At the rev-vdW-DF2 level, SiCl adsorbed on Ru/Si-terminated CsCl-type RuSi(110) precovered with 6.2 P per nm² (0.97 nm² cell) shows a shortest bond from adsorbate Si to surface Si of 2.28 Å, a d(Si_ads–Ru_surf), shortest of 2.38 Å and an intra-adsorbate Si–Cl bond length of 2.06 Å.

At the rev-vdW-DF2 level, SiH2Cl on Si-precovered (13.4 nm⁻²) Ni-terminated δ-Ni2Si(100), b<a<c (1.05 nm² cell) (remark: the surface itself rearranges) shows a shortest bond from adsorbate Si to surface Si of 2.35 Å, an intra-adsorbate Si–H bond length of 1.49 Å and an intra-adsorbate Si–Cl bond length of 2.09 Å.

According to rev-vdW-DF2, SiH3SiHSiH3 adsorbed on Si-terminated IrSi(011) (axes b < a < c) precovered with 7.6 Si per nm² (1.57 nm² cell) has a shortest bond from adsorbate Si to surface Si of 2.35 Å, a longest silicon-hydrogen bond length in the adsorbate of 1.51 Å and a longest Si–Si bond in the adsorbed species of 2.36 Å.